trigonal Br6 Hg1 Sb1 Tl1 in P312 / PET-OMAD-S (machine-learned potential) / elastic stiffness c44 5.84 GPa / Poisson's ratio from the Hill-averaged bulk and shear moduli 0.377 / polycrystalline longitudinal sound velocity 2.064 km/s / aggregate shear-wave velocity VS 0.918 km/s / Debye temperature (elastic) 94.25 K
rhombohedral Be1 Hg2 Te4 Zn1 in R3m / vdW-DF2 / elastic stiffness c44 11.55 GPa / Poisson's ratio from the Hill-averaged bulk and shear moduli 0.336 / polycrystalline longitudinal sound velocity 2.821 km/s / aggregate shear-wave velocity VS 1.402 km/s / Debye temperature (elastic) 144.1 K
tetragonal C1 V2 in I4/mcm / PET-OMAD-S (machine-learned potential) / elastic stiffness c44 159.9 GPa / Poisson's ratio from the Hill-averaged bulk and shear moduli 0.252 / polycrystalline longitudinal sound velocity 8.664 km/s / aggregate shear-wave velocity VS 4.991 km/s / Debye temperature (elastic) 775.6 K [lab value: C1 V2 (phase not stated): Debye temperature = 490 K (calorimetric, low-temperature specific heat)]
trigonal Cr2 Fe1 O8 Sr1 in P-3m1 / PET-OMat-S (machine-learned potential) / elastic stiffness c44 24.05 GPa / Poisson's ratio from the Hill-averaged bulk and shear moduli 0.319 / polycrystalline longitudinal sound velocity 5.175 km/s / aggregate shear-wave velocity VS 2.670 km/s / Debye temperature (elastic) 359.1 K
tetragonal Ag1 Na1 O4 P1 Tl1 in I-4 / MACE-MPA-0 (machine-learned potential) / elastic stiffness c44 11.77 GPa / Poisson's ratio from the Hill-averaged bulk and shear moduli 0.398 / polycrystalline longitudinal sound velocity 3.482 km/s / aggregate shear-wave velocity VS 1.432 km/s / Debye temperature (elastic) 193.0 K
rhombohedral Cu2 Ir3 in R-3m / PET-OMat-S (machine-learned potential) / elastic stiffness c44 84.81 GPa / Poisson's ratio from the Hill-averaged bulk and shear moduli 0.297 / polycrystalline longitudinal sound velocity 4.809 km/s / aggregate shear-wave velocity VS 2.582 km/s / Debye temperature (elastic) 359.0 K
hexagonal Pt1 Si1 Zr1 in P-62m / r2SCAN / elastic stiffness c44 99.38 GPa / Poisson's ratio from the Hill-averaged bulk and shear moduli 0.304 / polycrystalline longitudinal sound velocity 5.394 km/s / aggregate shear-wave velocity VS 2.865 km/s / Debye temperature (elastic) 374.9 K
CoNi3Pd4 in R3m / EAM (force field) / elastic stiffness c44 47.58 GPa / Poisson's ratio from the Hill-averaged bulk and shear moduli 0.353 / polycrystalline longitudinal sound velocity 4.765 km/s / aggregate shear-wave velocity VS 2.273 km/s / Debye temperature (elastic) 322.2 K
hexagonal Ga2 Ni3 Sc1 in P63/mmc / PET-OMat-S (machine-learned potential) / elastic stiffness c44 52.61 GPa / Poisson's ratio from the Hill-averaged bulk and shear moduli 0.309 / polycrystalline longitudinal sound velocity 5.385 km/s / aggregate shear-wave velocity VS 2.829 km/s / Debye temperature (elastic) 393.3 K
rhombohedral Ag1 Bi6 Co1 in R-3, on the lattice of CoAgSn6 / PET-OMat-S (machine-learned potential) / elastic stiffness c44 21.24 GPa / Poisson's ratio from the Hill-averaged bulk and shear moduli 0.445 / polycrystalline longitudinal sound velocity 3.062 km/s / aggregate shear-wave velocity VS 0.963 km/s / Debye temperature (elastic) 112.0 K
tetragonal Al1 Cr1 Cu1 in I4mm / PBEsol (remark: not the ground state; doubtful) / elastic stiffness c44 115.3 GPa
hexagonal Al2 Mg2 O5 in P63/mmc / MACE-MPA-0 (machine-learned potential) / elastic stiffness c44 63.16 GPa / Poisson's ratio from the Hill-averaged bulk and shear moduli 0.353 / polycrystalline longitudinal sound velocity 8.657 km/s / aggregate shear-wave velocity VS 4.126 km/s / Debye temperature (elastic) 630.6 K
Fe5PtPd3Ni in P4mm / EAM (force field) / elastic stiffness c44 91.39 GPa / Poisson's ratio from the Hill-averaged bulk and shear moduli 0.359 / polycrystalline longitudinal sound velocity 4.719 km/s / aggregate shear-wave velocity VS 2.213 km/s / Debye temperature (elastic) 316.8 K
trigonal Au1 Ni1 Pd2 Sn4 in P-3m1 / MACE-MPA-0 (machine-learned potential) / elastic stiffness c44 40.93 GPa / Poisson's ratio from the Hill-averaged bulk and shear moduli 0.356 / polycrystalline longitudinal sound velocity 3.617 km/s / aggregate shear-wave velocity VS 1.712 km/s / Debye temperature (elastic) 209.1 K
tetragonal Cu2 Ga2 La1 in P4/nmm / MACE-MPA-0 (machine-learned potential) / elastic stiffness c44 35.29 GPa / Poisson's ratio from the Hill-averaged bulk and shear moduli 0.319 / polycrystalline longitudinal sound velocity 3.926 km/s / aggregate shear-wave velocity VS 2.023 km/s / Debye temperature (elastic) 253.8 K
rhombohedral As1 In2 O6 P1 in R3m / MACE-MPA-0+D3(BJ) (machine-learned potential) / elastic stiffness c44 5.23 GPa / Poisson's ratio from the Hill-averaged bulk and shear moduli 0.435 / polycrystalline longitudinal sound velocity 4.525 km/s / aggregate shear-wave velocity VS 1.536 km/s / Debye temperature (elastic) 207.5 K
hexagonal As1 Ti1 V1 in P-62m / MACE-MPA-0 (machine-learned potential) / elastic stiffness c44 99.92 GPa / Poisson's ratio from the Hill-averaged bulk and shear moduli 0.288 / polycrystalline longitudinal sound velocity 6.400 km/s / aggregate shear-wave velocity VS 3.489 km/s / Debye temperature (elastic) 473.5 K
cubic Ag1 Al1 Pd1 Zn1 in F-43m, on the lattice of PdAgZnIn / PBEsol / elastic stiffness c44 45.05 GPa / Poisson's ratio from the Hill-averaged bulk and shear moduli 0.369
Ti2Fe2Rh2GaAl in P-4m2 / HSE06 / elastic stiffness c44 156.6 GPa / Poisson's ratio from the Hill-averaged bulk and shear moduli 0.225 / polycrystalline longitudinal sound velocity 7.084 km/s / aggregate shear-wave velocity VS 4.221 km/s / Debye temperature (elastic) 592.6 K
Mg2ZrGeO6 in R3 / MACE-MPA-0 (machine-learned potential) / elastic stiffness c44 90.30 GPa / Poisson's ratio from the Hill-averaged bulk and shear moduli 0.273 / polycrystalline longitudinal sound velocity 7.873 km/s / aggregate shear-wave velocity VS 4.401 km/s / Debye temperature (elastic) 656.6 K
BeCd3S2Se2 in R3m / PET-MAD-S 1.6+D3(BJ) (machine-learned potential) / elastic stiffness c44 15.57 GPa / Poisson's ratio from the Hill-averaged bulk and shear moduli 0.362 / polycrystalline longitudinal sound velocity 4.117 km/s / aggregate shear-wave velocity VS 1.916 km/s / Debye temperature (elastic) 223.7 K
trigonal Al5 Pt1 in P-3m1, on the lattice of NiAl5 / MACE-MPA-0 (machine-learned potential) / elastic stiffness c44 39.89 GPa / Poisson's ratio from the Hill-averaged bulk and shear moduli 0.366 / polycrystalline longitudinal sound velocity 5.648 km/s / aggregate shear-wave velocity VS 2.596 km/s / Debye temperature (elastic) 351.8 K
rhombohedral C3 Ga2 Zr5 in R-3m / PET-MAD-S 1.6 (machine-learned potential) / elastic stiffness c44 93.00 GPa / Poisson's ratio from the Hill-averaged bulk and shear moduli 0.205 / polycrystalline longitudinal sound velocity 6.413 km/s / aggregate shear-wave velocity VS 3.908 km/s / Debye temperature (elastic) 507.4 K
tetragonal Au4 Ga3 La1 in P4/mmm / PET-OMAD-S (machine-learned potential) / elastic stiffness c44 14.11 GPa / Poisson's ratio from the Hill-averaged bulk and shear moduli 0.409 / polycrystalline longitudinal sound velocity 3.181 km/s / aggregate shear-wave velocity VS 1.247 km/s / Debye temperature (elastic) 156.1 K